1. α-cristobalite SiO2(101) surface with 4.9 single silanol groups per nm², band of the antisymmetric C-H stretch of CH2 bonded to C and O (the lower in wavenumber of 2 such; one mode per cell) at the reacting site after the step O-HfCl3* + glycol → O-HfCl2(OCH2CH2OH)* + HCl (earlier: HfCl4 binds at O-H and loses Cl as HCl), 1.6 nm² supercell: r2SCAN+rVV10 (remark: such values missed their lab check in r2SCAN+rVV10; the product may have lower forms) harmonic wavenumber 3053 cm^-1, 0→1 transition wavenumber (Morse oscillator estimate) 2922 cm^-1, vibrational wavenumber in the harmonic approximation with hydrogen exchanged for deuterium 2265 cm^-1
2. fluorinated monoclinic HfO2(-111), with 18.3 F per nm², one impact of a neutral 25 eV He atom, incident along the normal, on a line that passes 1.14 Å from F 1.0 Å above the top and 1.30 Å from Hf 0.5 Å below the top, slab at 0 K, depths below the host's highest atom, negative above it: r2SCAN molecular dynamics (remark: the total energy wasn't well conserved; one trajectory, not a mean) change in potential energy ΔU at t = 0.4 fs 0.01 eV, change in potential energy ΔU at t = 2.2 fs 0.08 eV, change in potential energy ΔU at t = 4.1 fs 0.78 eV, change in potential energy ΔU at t = 6.1 fs 3.58 eV, change in potential energy ΔU at t = 8.1 fs 4.02 eV, change in potential energy ΔU at t = 10.2 fs 3.23 eV